Computed values

GaN, F–P complex (F$_{i}$–P$_{N}$), charge 0, spin 1/2, about Cs symmetry, nucleus: Ga with 3 N at 1.94 Å and 1 P at 2.25 Å, 2.25 Å from the atom with the most spin, mean of 2 alike | PBEsol on HSE06 geometries (remark: this charge is never the stable one; the isotropic part lacks core polarization) | gallium-69 contact hyperfine constant -8.50 MHz | ⁶⁹Ga anisotropic hyperfine parameter b (A∥ = a + 2b) 2.36 MHz
monoclinic Ga$_2$O$_3$, N at an interstitial site (N$_{i}$), charge +1, spin 1, about Cs symmetry, nucleus: Ga with 4 O at 1.79 to 2.01 Å, 2.69 Å from the atom with the most spin | PBEsol on HSE06 geometries (remark: the isotropic part lacks core polarization) | gallium-69 contact hyperfine constant 42.9 MHz | ⁶⁹Ga anisotropic hyperfine parameter b (A∥ = a + 2b) 6.37 MHz
InGaZnO$_4$ (space group P2/m), substitutional Sb on the Ga site (Sb$_{Ga}$), Ga and Zn ordered in rows, charge +1, spin 1/2, about Cs symmetry, nucleus: Ga with 5 O at 1.85 to 2.24 Å, 3.43 Å from the atom with the most spin, mean of 2 alike | HSE06 (remark: this charge is never the stable one; the isotropic part lacks core polarization) | gallium-69 contact hyperfine constant 137 MHz | ⁶⁹Ga anisotropic hyperfine parameter b (A∥ = a + 2b) 5.72 MHz
GaAs, vacancy–N complex (V$_{As}$–N$_{As}$), charge 0, spin 1/2, about C1 symmetry, nucleus: Ga with 3 As at 2.49 to 2.60 Å and 1 Ga at 2.90 Å, 4.12 Å from the atom with the most spin | HSE06 (remark: this charge is never the stable one; the isotropic part lacks core polarization) | gallium-69 contact hyperfine constant 304 MHz | ⁶⁹Ga anisotropic hyperfine parameter b (A∥ = a + 2b) 7.34 MHz